rev-vdW-DF2 run on a layer of atomic H on the Al-terminated γ-TiAl(110) surface, indices of the four-atom cell, 10.2 H atoms/nm² (remark: this method missed its lab check on pure metals) finished: integral adsorption energy per H atom relative to ½ H2(g), negative if exothermic = -0.40 eV